Computed values

Task: estimate the HSE06 result for Ga2AlAs2P in #44.
Answer: calculated lowest direct bandgap 2.247 eV

Q: What does r²SCAN+D3(BJ) give for C18H10Cl2P2 in #14?
A: The formation energy per atom is 0.0 eV/atom.

Task: estimate the r2SCAN result for Mg3Cu4In in I4/mmm.
Answer: calculated energy band gap 0.0 eV

Task: estimate the r2SCAN result for VAg3 in Pm-3m.
Answer: DOS near EF (about ±0.2 eV) 0.507 states/eV per atom, average electron speed at the Fermi level 3.887 10⁵ m/s, spin polarisation in the vicinity of the Fermi level 26.10 %, polycrystalline shear modulus in the Voigt-Reuss-Hill approximation 29.47 GPa, Hill-averaged Young's modulus 80.39 GPa and second-order elastic constant C11 116.8 GPa

Q: What does r²SCAN-L give for pyrochlore Bi2Ir2O7 (-1.5% equibiaxial strain in (111))?
A: The volume per atom is 13 Å^3/atom.

Q: What does HSE06 give for CsRbOsO4 (cesium rubidium osmium oxide) in #82?
A: The formation energy per atom is -1.3 eV/atom.

Task: estimate the r2SCAN result for In4AlP3SbAs in Cm (P1 order with 67% unlike pairs).
Answer: calculated energy band gap 0.7 eV

Task: estimate the LDA result for NbRu2Al intermetallic in #123 (-1% equibiaxial strain in (100)).
Answer: DOS near EF (about ±0.2 eV) 0.316 states/eV per atom and average electron speed at the Fermi level 4.420 10⁵ m/s

Task: estimate the MS0 result for ordered Cd0.125Mg0.875S0.75Se0.25 in #156 (+2% equibiaxial strain in (0001)).
Answer: average electron effective mass 0.33 m₀

Q: What does PBEsol give for Y2S2Te in #164?
A: The formation energy per atom is -1.9 eV/atom.

Q: What does HSE06 give for Mg2TiO4 (magnesium titanium oxide) in #74 (-0.8% equibiaxial strain in (010))?
A: The volume per atom is 11 Å^3/atom.

Q: What does revTPSS give for ordered Sn0.6Ge0.4 in #8?
A: The DOS near EF (about ±0.2 eV) is 0.429 states/eV per atom.

Q: What does r²SCAN+D3(BJ) give for GeF4 in I-43m?
A: The calculated lowest direct bandgap is 6.463 eV.

Q: What does LAK give for Ba2Y2O4IBr in P4mm (remark: doubtful: it includes the strain energy of another functional's geometry)?
A: The formation energy per atom is -3.1 eV/atom.

Task: estimate the r2SCAN result for ordered Ta1.5Nb1.5W in #44.
Answer: calculated energy band gap 0.0 eV

Task: estimate the HSE06 result for Cd2Ge3 in C2/m.
Answer: formation energy per atom 0.3 eV/atom